Relaxed structures from a DFT study of Ni(CH3CH(CH3)NCHCHNC(CH3)CH3) adsorbed on Al-terminated Ni2Al3(10-11)

They can include metastable forms and reference structures, such as a clean host or a free molecule. Learned potentials proposed many of the starting structures, and made any amorphous part.

A slab (Al96C8H15N2Ni49), relaxed in rev-vdW-DF2 with the first 80 atoms held:
170
Lattice="14.4624 0 0 -5.5086 13.3723 0 0 0 27.5" pbc="T T F"
Al 3.022 0.398 6
Al 11.372 2.069 6
Al 5.26 3.741 6
Al -0.852 5.412 6
Al 7.498 7.084 6
Al 1.386 8.755 6
Al 9.737 10.427 6
Al 3.625 12.099 6
Al 5.679 1.039 6.108
Al 8.526 1.554 6.054
Al -0.432 2.711 6.108
Al 2.414 3.226 6.054
Al 7.918 4.382 6.108
Al 10.764 4.897 6.054
Al 1.806 6.054 6.108
Al 4.652 6.569 6.054
Al 10.156 7.725 6.108
Al -1.46 8.24 6.054
Al 4.044 9.397 6.108
Al 6.891 9.912 6.054
Al -2.068 11.068 6.108
Al 0.779 11.583 6.054
Al 6.283 12.74 6.108
Al -5.333 13.255 6.054
Ni 1.365 1.507 7.418
Ni 9.716 3.178 7.418
Ni 3.604 4.85 7.418
Ni -2.508 6.521 7.418
Ni 5.842 8.193 7.418
Ni -0.27 9.864 7.418
Ni 8.081 11.536 7.418
Ni 1.969 13.207 7.418
Ni 10.133 0.478 7.528
Ni 4.022 2.149 7.528
Ni 12.372 3.821 7.528
Ni 6.26 5.492 7.528
Ni 0.148 7.164 7.528
Ni 8.498 8.835 7.528
Ni 2.386 10.507 7.528
Ni -3.725 12.178 7.528
Al 5.819 0.945 8.839
Al -0.292 2.617 8.839
Al 8.058 4.288 8.839
Al 1.946 5.96 8.839
Al 10.296 7.631 8.839
Al 4.184 9.303 8.839
Al -1.928 10.974 8.839
Al 6.423 12.646 8.839
Al 2.973 0.43 8.892
Al 8.477 1.587 8.946
Al 11.324 2.102 8.892
Al 2.365 3.258 8.946
Al 5.212 3.773 8.892
Al 10.716 4.929 8.946
Al -0.9 5.445 8.892
Al 4.604 6.601 8.946
Al 7.45 7.116 8.892
Al -1.508 8.273 8.946
Al 1.338 8.788 8.892
Al 6.843 9.944 8.946
Al 9.689 10.459 8.892
Al 0.73 11.616 8.946
Al 3.577 12.131 8.892
Al -5.381 13.287 8.946
Ni 10.275 0.383 10.257
Ni 4.163 2.054 10.257
Ni 12.514 3.726 10.257
Ni 6.402 5.397 10.257
Ni 0.29 7.069 10.257
Ni 8.64 8.74 10.257
Ni 2.529 10.412 10.257
Ni -3.583 12.083 10.257
Ni 12.932 1.025 10.366
Ni 6.82 2.696 10.366
Ni 0.708 4.368 10.366
Ni 9.058 6.04 10.366
Ni 2.946 7.711 10.366
Ni -3.166 9.383 10.366
Ni 5.185 11.054 10.366
Ni -0.927 12.726 10.366
Al 8.615 1.492 11.635
Al 4.726 6.5 11.65
Al 6.956 9.847 11.634
Al 0.857 11.516 11.62
Al 2.925 0.468 11.746
Al 5.776 0.972 11.739
Al -0.315 2.636 11.71
Al 2.514 3.165 11.704
Al 8.046 4.307 11.702
Al 10.849 4.854 11.656
Al 1.929 5.969 11.714
Al 10.276 7.661 11.73
Al -1.38 8.198 11.66
Al 4.158 9.317 11.723
Al 6.384 12.664 11.708
Al -5.246 13.212 11.653
Al 11.28 2.135 11.764
Al 5.188 3.793 11.834
Al -0.942 5.482 11.771
Al 7.414 7.135 11.79
Al 1.304 8.803 11.778
Al 9.627 10.479 11.753
Al -1.995 11.007 11.779
Al 3.545 12.145 11.768
Ni 7.009 2.572 13.146
Ni -0.747 12.587 13.135
Ni 13.07 0.913 13.167
Ni 1.289 1.589 13.246
Ni 0.855 4.261 13.199
Ni 9.22 5.932 13.224
Ni 3.13 7.596 13.193
Ni 5.376 10.921 13.206
Ni 7.981 11.616 13.241
Ni 1.926 13.253 13.246
Ni 9.63 3.251 13.268
Ni 3.485 4.868 13.305
Ni -2.606 6.587 13.288
Ni 5.759 8.226 13.3
Ni -2.959 9.299 13.283
Ni -0.338 9.903 13.275
Al 3.047 0.398 14.429
Al 8.776 1.398 14.423
Al 7.77 4.404 14.448
Al 4.919 6.308 14.42
Al -1.181 8.053 14.448
Al 7.252 9.709 14.385
Al 9.838 10.589 14.42
Al 1.061 11.409 14.374
Al 5.738 0.979 14.527
Al 11.382 2.077 14.466
Al -0.477 2.703 14.484
Al 10.992 4.741 14.451
Al -0.864 5.376 14.475
Al 1.737 6.104 14.46
Al 7.5 7.05 14.517
Al 10.038 7.852 14.468
Al 1.418 8.745 14.485
Al 3.99 9.435 14.48
Al 3.663 12.089 14.476
Al 6.224 12.786 14.472
Al -5.127 13.177 14.455
Al 5.179 3.558 14.586
Al 2.449 3.143 14.708
Al -1.926 11.111 14.712
Ni 4.11 1.861 15.917
N 3.074 0.08 16.421
N 2.469 2.843 16.64
C -1.964 12.022 16.63
H 0.145 12.637 16.629
H 3.282 4.729 16.952
C 1.917 0.52 17.065
C 1.6 1.844 17.151
H -3.896 11.105 17.187
C -0.568 12.063 17.25
H 0.764 4.881 17.273
H -0.166 11.046 17.394
H -4.28 13.165 17.503
H 0.668 2.145 17.64
C 2.737 3.985 17.564
C -2.869 11.225 17.569
H -2.455 10.212 17.694
C 1.463 4.648 18.092
H -0.589 12.57 18.234
H 4.608 3.16 18.302
H 1.717 5.592 18.598
H -2.929 11.687 18.574
C 3.657 3.545 18.704
H 0.943 4.011 18.823
H 3.181 2.746 19.295
H 3.88 4.387 19.377

A slab (Al96C8H15N2Ni49), relaxed in rev-vdW-DF2 with the first 80 atoms held:
170
Lattice="14.4624 0 0 -5.5086 13.3723 0 0 0 27.5" pbc="T T F"
Al 3.022 0.398 6
Al 11.372 2.069 6
Al 5.26 3.741 6
Al -0.852 5.412 6
Al 7.498 7.084 6
Al 1.386 8.755 6
Al 9.737 10.427 6
Al 3.625 12.099 6
Al 5.679 1.039 6.108
Al 8.526 1.554 6.054
Al -0.432 2.711 6.108
Al 2.414 3.226 6.054
Al 7.918 4.382 6.108
Al 10.764 4.897 6.054
Al 1.806 6.054 6.108
Al 4.652 6.569 6.054
Al 10.156 7.725 6.108
Al -1.46 8.24 6.054
Al 4.044 9.397 6.108
Al 6.891 9.912 6.054
Al -2.068 11.068 6.108
Al 0.779 11.583 6.054
Al 6.283 12.74 6.108
Al -5.333 13.255 6.054
Ni 1.365 1.507 7.418
Ni 9.716 3.178 7.418
Ni 3.604 4.85 7.418
Ni -2.508 6.521 7.418
Ni 5.842 8.193 7.418
Ni -0.27 9.864 7.418
Ni 8.081 11.536 7.418
Ni 1.969 13.207 7.418
Ni 10.133 0.478 7.528
Ni 4.022 2.149 7.528
Ni 12.372 3.821 7.528
Ni 6.26 5.492 7.528
Ni 0.148 7.164 7.528
Ni 8.498 8.835 7.528
Ni 2.386 10.507 7.528
Ni -3.725 12.178 7.528
Al 5.819 0.945 8.839
Al -0.292 2.617 8.839
Al 8.058 4.288 8.839
Al 1.946 5.96 8.839
Al 10.296 7.631 8.839
Al 4.184 9.303 8.839
Al -1.928 10.974 8.839
Al 6.423 12.646 8.839
Al 2.973 0.43 8.892
Al 8.477 1.587 8.946
Al 11.324 2.102 8.892
Al 2.365 3.258 8.946
Al 5.212 3.773 8.892
Al 10.716 4.929 8.946
Al -0.9 5.445 8.892
Al 4.604 6.601 8.946
Al 7.45 7.116 8.892
Al -1.508 8.273 8.946
Al 1.338 8.788 8.892
Al 6.843 9.944 8.946
Al 9.689 10.459 8.892
Al 0.73 11.616 8.946
Al 3.577 12.131 8.892
Al -5.381 13.287 8.946
Ni 10.275 0.383 10.257
Ni 4.163 2.054 10.257
Ni 12.514 3.726 10.257
Ni 6.402 5.397 10.257
Ni 0.29 7.069 10.257
Ni 8.64 8.74 10.257
Ni 2.529 10.412 10.257
Ni -3.583 12.083 10.257
Ni 12.932 1.025 10.366
Ni 6.82 2.696 10.366
Ni 0.708 4.368 10.366
Ni 9.058 6.04 10.366
Ni 2.946 7.711 10.366
Ni -3.166 9.383 10.366
Ni 5.185 11.054 10.366
Ni -0.927 12.726 10.366
Al 2.488 3.166 11.647
Al 10.84 4.855 11.649
Al -1.372 8.175 11.644
Al 0.851 11.53 11.64
Al -5.27 13.193 11.624
Al 5.786 0.961 11.712
Al 8.617 1.494 11.663
Al -0.317 2.619 11.72
Al 8.044 4.306 11.71
Al 1.911 5.976 11.718
Al 4.752 6.527 11.655
Al 4.175 9.313 11.705
Al 6.989 9.849 11.665
Al -1.939 10.994 11.705
Al 3.512 12.152 11.737
Al 2.928 0.45 11.78
Al 11.298 2.145 11.771
Al 5.168 3.805 11.773
Al -0.938 5.462 11.784
Al 7.43 7.13 11.844
Al 10.245 7.661 11.761
Al 1.302 8.816 11.774
Al 9.667 10.484 11.786
Al 6.353 12.701 11.78
Ni -2.969 9.268 13.137
Ni 6.976 2.594 13.17
Ni 0.876 4.24 13.215
Ni 3.093 7.603 13.173
Ni 5.349 10.965 13.165
Ni 7.999 11.587 13.172
Ni -0.744 12.607 13.226
Ni 13.105 0.873 13.255
Ni 1.283 1.567 13.287
Ni 9.635 3.204 13.26
Ni 3.515 4.921 13.27
Ni 9.241 5.925 13.25
Ni -2.592 6.568 13.302
Ni 5.769 8.241 13.265
Ni -0.336 9.934 13.275
Ni 1.874 13.278 13.26
Al -0.586 2.768 14.45
Al 2.707 3.048 14.424
Al 11.077 4.637 14.412
Al -1.233 8.104 14.438
Al 1.122 11.391 14.407
Al 3.734 12.211 14.396
Al -5.04 13.018 14.36
Al 3.037 0.381 14.494
Al 5.596 1.124 14.467
Al 8.67 1.443 14.503
Al 11.295 1.866 14.458
Al 5.305 3.812 14.485
Al 7.883 4.413 14.452
Al -0.818 5.43 14.499
Al 1.755 6.092 14.487
Al 4.854 6.471 14.455
Al 1.396 8.734 14.485
Al 3.985 9.461 14.45
Al 7.001 9.843 14.51
Al 9.719 10.367 14.502
Al -2.165 11.096 14.451
Al 10.159 7.769 14.568
Al 7.495 7.085 14.704
Al 6.468 12.567 14.798
Ni 8.568 8.884 15.924
N 6.875 10.136 16.449
N 7.487 7.38 16.687
C 6.743 11.63 16.69
H 8.922 11.854 16.821
H 8.965 5.944 16.947
C 6.006 9.25 17.098
C 6.286 7.922 17.207
H 4.579 11.682 17.15
H 6.711 4.847 17.37
C 8.012 12.121 17.386
H 5.068 9.623 17.518
H 7.991 13.216 17.522
C 8.203 6.43 17.587
C 5.55 11.979 17.581
H 5.566 7.258 17.697
H 5.516 13.069 17.724
C 7.302 5.334 18.162
H 9.648 7.907 18.263
H 8.114 11.653 18.385
H 7.922 4.565 18.647
H 5.635 11.511 18.582
C 8.928 7.193 18.696
H 6.612 5.729 18.922
H 8.205 7.759 19.306
H 9.474 6.504 19.358

A slab (Al96C8H15N2Ni49), relaxed in rev-vdW-DF2 with the first 80 atoms held:
170
Lattice="14.4624 0 0 -5.5086 13.3723 0 0 0 27.5" pbc="T T F"
Al 3.022 0.398 6
Al 11.372 2.069 6
Al 5.26 3.741 6
Al -0.852 5.412 6
Al 7.498 7.084 6
Al 1.386 8.755 6
Al 9.737 10.427 6
Al 3.625 12.099 6
Al 5.679 1.039 6.107
Al 8.526 1.554 6.054
Al -0.432 2.711 6.107
Al 2.414 3.226 6.054
Al 7.918 4.382 6.107
Al 10.764 4.897 6.054
Al 1.806 6.054 6.107
Al 4.652 6.569 6.054
Al 10.156 7.725 6.107
Al -1.46 8.24 6.054
Al 4.044 9.397 6.107
Al 6.891 9.912 6.054
Al -2.068 11.068 6.107
Al 0.779 11.583 6.054
Al 6.283 12.74 6.107
Al -5.333 13.255 6.054
Ni 1.365 1.507 7.418
Ni 9.716 3.178 7.418
Ni 3.604 4.85 7.418
Ni -2.508 6.521 7.418
Ni 5.842 8.193 7.418
Ni -0.27 9.864 7.418
Ni 8.081 11.536 7.418
Ni 1.969 13.207 7.418
Ni 10.133 0.478 7.528
Ni 4.022 2.149 7.528
Ni 12.372 3.821 7.528
Ni 6.26 5.492 7.528
Ni 0.148 7.164 7.528
Ni 8.498 8.835 7.528
Ni 2.386 10.507 7.528
Ni -3.725 12.178 7.528
Al 5.819 0.945 8.839
Al -0.292 2.617 8.839
Al 8.058 4.288 8.839
Al 1.946 5.96 8.839
Al 10.296 7.631 8.839
Al 4.184 9.303 8.839
Al -1.928 10.974 8.839
Al 6.423 12.646 8.839
Al 2.973 0.43 8.892
Al 8.477 1.587 8.946
Al 11.324 2.102 8.892
Al 2.365 3.258 8.946
Al 5.212 3.773 8.892
Al 10.716 4.929 8.946
Al -0.9 5.445 8.892
Al 4.604 6.601 8.946
Al 7.45 7.116 8.892
Al -1.508 8.273 8.946
Al 1.338 8.788 8.892
Al 6.843 9.944 8.946
Al 9.689 10.459 8.892
Al 0.73 11.616 8.946
Al 3.577 12.131 8.892
Al -5.381 13.287 8.946
Ni 10.275 0.383 10.257
Ni 4.163 2.054 10.257
Ni 12.514 3.726 10.257
Ni 6.402 5.397 10.257
Ni 0.29 7.069 10.257
Ni 8.64 8.74 10.257
Ni 2.529 10.412 10.257
Ni -3.583 12.083 10.257
Ni 12.932 1.025 10.366
Ni 6.82 2.696 10.366
Ni 0.708 4.368 10.366
Ni 9.058 6.04 10.366
Ni 2.946 7.711 10.366
Ni -3.166 9.383 10.366
Ni 5.185 11.054 10.366
Ni -0.927 12.726 10.366
Al 2.503 3.177 11.649
Al 10.835 4.844 11.632
Al 6.98 9.839 11.645
Al -5.245 13.205 11.636
Al 5.796 0.96 11.729
Al 8.616 1.482 11.683
Al -0.311 2.631 11.706
Al 8.037 4.303 11.701
Al 4.724 6.513 11.653
Al 10.254 7.651 11.722
Al -1.382 8.173 11.669
Al 1.267 8.851 11.685
Al 4.145 9.315 11.726
Al -1.949 10.992 11.71
Al 0.87 11.541 11.699
Al 6.401 12.67 11.706
Al 2.934 0.459 11.775
Al 11.292 2.128 11.803
Al 5.183 3.795 11.767
Al -0.944 5.464 11.77
Al 1.895 6.011 11.774
Al 7.408 7.129 11.772
Al 9.651 10.488 11.758
Al 3.531 12.148 11.781
Ni -3.033 9.283 13.145
Ni 5.353 10.938 13.126
Ni 13.118 0.906 13.194
Ni 7.002 2.579 13.195
Ni 9.618 3.256 13.235
Ni 0.876 4.247 13.19
Ni 9.242 5.928 13.205
Ni 8.021 11.577 13.248
Ni -0.781 12.613 13.216
Ni 1.273 1.578 13.276
Ni 3.549 4.886 13.258
Ni -2.593 6.573 13.275
Ni 3.149 7.605 13.293
Ni 5.76 8.236 13.272
Ni -0.362 9.93 13.287
Ni 1.877 13.221 13.285
Al 1.237 8.531 14.301
Al -0.583 2.807 14.447
Al 2.644 3.074 14.448
Al 11.103 4.657 14.389
Al 4.967 6.352 14.439
Al -5.033 13.057 14.397
Al 3.053 0.433 14.484
Al 5.681 1.044 14.511
Al 8.711 1.431 14.54
Al 11.314 1.981 14.528
Al 5.268 3.675 14.476
Al 7.841 4.444 14.451
Al -0.746 5.54 14.466
Al 7.549 7.125 14.481
Al 10.129 7.747 14.502
Al -1.377 8.175 14.509
Al 4.034 9.466 14.528
Al 7.058 9.794 14.456
Al 9.711 10.369 14.474
Al -2.183 11.118 14.474
Al 3.68 12.153 14.485
Al 6.32 12.692 14.467
Al 1.869 5.98 14.586
Al 0.872 11.476 14.632
N 3.272 10.774 15.826
Ni 10.334 0.292 15.918
C 1.874 10.992 16.394
H 1.479 8.814 16.581
C 4.296 10.326 16.753
H 2.2 13.106 16.917
H 8.279 12.318 17.048
C 1.365 9.763 17.146
H 4.128 9.349 17.223
N 5.532 12.424 17.16
H 0.294 9.865 17.379
C 5.264 11.121 17.355
C 1.899 12.156 17.39
H 12.155 0.709 17.722
H 0.899 12.294 17.833
H 1.907 9.612 18.099
H 5.876 10.588 18.097
C 7.884 12.377 18.076
C 6.511 13.049 18.095
H 2.608 11.955 18.215
H 7.855 11.355 18.482
H 8.597 12.957 18.682
H 10.46 0.271 19.489
C 5.928 13.139 19.507
H 5.789 12.138 19.944
H 12.111 0.334 20.166

A slab (Al96C8H15N2Ni49), relaxed in rev-vdW-DF2 with the first 80 atoms held:
170
Lattice="14.4624 0 0 -5.5086 13.3723 0 0 0 27.5" pbc="T T F"
Al 3.022 0.398 6
Al 11.372 2.069 6
Al 5.26 3.741 6
Al -0.852 5.412 6
Al 7.498 7.084 6
Al 1.386 8.755 6
Al 9.737 10.427 6
Al 3.625 12.099 6
Al 5.679 1.039 6.107
Al 8.526 1.554 6.054
Al -0.432 2.711 6.107
Al 2.414 3.226 6.054
Al 7.918 4.382 6.107
Al 10.764 4.897 6.054
Al 1.806 6.054 6.107
Al 4.652 6.569 6.054
Al 10.156 7.725 6.107
Al -1.46 8.24 6.054
Al 4.044 9.397 6.107
Al 6.891 9.912 6.054
Al -2.068 11.068 6.107
Al 0.779 11.583 6.054
Al 6.283 12.74 6.107
Al -5.333 13.255 6.054
Ni 1.365 1.507 7.418
Ni 9.716 3.178 7.418
Ni 3.604 4.85 7.418
Ni -2.508 6.521 7.418
Ni 5.842 8.193 7.418
Ni -0.27 9.864 7.418
Ni 8.081 11.536 7.418
Ni 1.969 13.207 7.418
Ni 10.133 0.478 7.528
Ni 4.022 2.149 7.528
Ni 12.372 3.821 7.528
Ni 6.26 5.492 7.528
Ni 0.148 7.164 7.528
Ni 8.498 8.835 7.528
Ni 2.386 10.507 7.528
Ni -3.725 12.178 7.528
Al 5.819 0.945 8.839
Al -0.292 2.617 8.839
Al 8.058 4.288 8.839
Al 1.946 5.96 8.839
Al 10.296 7.631 8.839
Al 4.184 9.303 8.839
Al -1.928 10.974 8.839
Al 6.423 12.646 8.839
Al 2.973 0.43 8.892
Al 8.477 1.587 8.946
Al 11.324 2.102 8.892
Al 2.365 3.258 8.946
Al 5.212 3.773 8.892
Al 10.716 4.929 8.946
Al -0.9 5.445 8.892
Al 4.604 6.601 8.946
Al 7.45 7.116 8.892
Al -1.508 8.273 8.946
Al 1.338 8.788 8.892
Al 6.843 9.944 8.946
Al 9.689 10.459 8.892
Al 0.73 11.616 8.946
Al 3.577 12.131 8.892
Al -5.381 13.287 8.946
Ni 10.275 0.383 10.257
Ni 4.163 2.054 10.257
Ni 12.514 3.726 10.257
Ni 6.402 5.397 10.257
Ni 0.29 7.069 10.257
Ni 8.64 8.74 10.257
Ni 2.529 10.412 10.257
Ni -3.583 12.083 10.257
Ni 12.932 1.025 10.366
Ni 6.82 2.696 10.366
Ni 0.708 4.368 10.366
Ni 9.058 6.04 10.366
Ni 2.946 7.711 10.366
Ni -3.166 9.383 10.366
Ni 5.185 11.054 10.366
Ni -0.927 12.726 10.366
Al 2.503 3.178 11.648
Al 10.835 4.842 11.633
Al 6.977 9.838 11.642
Al -5.245 13.204 11.636
Al 5.796 0.961 11.727
Al 8.616 1.483 11.683
Al -0.31 2.631 11.706
Al 8.037 4.303 11.703
Al 4.725 6.514 11.653
Al 10.255 7.65 11.721
Al -1.383 8.173 11.668
Al 1.266 8.851 11.685
Al 4.14 9.317 11.733
Al -1.95 10.991 11.708
Al 0.87 11.541 11.699
Al 6.402 12.667 11.704
Al 2.933 0.461 11.774
Al 11.293 2.126 11.807
Al 5.183 3.796 11.767
Al -0.944 5.463 11.77
Al 1.895 6.012 11.774
Al 7.409 7.128 11.772
Al 9.65 10.487 11.757
Al 3.531 12.15 11.779
Ni -3.031 9.282 13.145
Ni 5.351 10.934 13.129
Ni 13.116 0.905 13.192
Ni 7.002 2.578 13.195
Ni 9.619 3.251 13.239
Ni 0.876 4.247 13.192
Ni 9.243 5.925 13.206
Ni 8.022 11.577 13.244
Ni -0.786 12.617 13.208
Ni 1.271 1.579 13.276
Ni 3.549 4.887 13.259
Ni -2.594 6.572 13.276
Ni 3.151 7.606 13.299
Ni 5.762 8.234 13.268
Ni -0.361 9.93 13.285
Ni 1.874 13.223 13.282
Al 1.244 8.54 14.301
Al -0.587 2.806 14.446
Al 2.647 3.072 14.446
Al 11.105 4.652 14.389
Al 4.965 6.353 14.441
Al 7.072 9.786 14.445
Al -5.038 13.059 14.398
Al 3.048 0.431 14.484
Al 5.675 1.047 14.507
Al 8.712 1.424 14.539
Al 11.312 1.973 14.539
Al 5.27 3.678 14.476
Al 7.846 4.439 14.454
Al -0.747 5.539 14.468
Al 7.546 7.117 14.483
Al 10.125 7.751 14.498
Al -1.373 8.173 14.506
Al 9.716 10.375 14.473
Al -2.18 11.118 14.472
Al 3.668 12.143 14.481
Al 6.314 12.689 14.458
Al 1.867 5.983 14.586
Al 4.05 9.458 14.553
Al 0.852 11.489 14.633
N 3.229 10.776 15.816
Ni 10.331 0.268 15.922
C 1.84 11.007 16.395
H 1.421 8.833 16.586
C 4.254 10.29 16.723
H 2.194 13.116 16.916
H 8.24 12.286 17.042
C 1.322 9.784 17.15
H 4.05 9.328 17.211
N 5.493 12.376 17.169
C 5.223 11.076 17.348
H 0.252 9.899 17.386
C 1.882 12.17 17.39
H 12.112 0.657 17.75
H 0.885 12.322 17.836
H 1.865 9.629 18.101
H 5.827 10.532 18.088
C 7.849 12.324 18.072
C 6.474 12.991 18.11
H 2.59 11.961 18.215
H 7.821 11.292 18.456
H 8.562 12.89 18.688
H 10.427 0.183 19.52
C 5.899 13.057 19.525
H 5.769 12.05 19.949
H 12.081 0.248 20.187
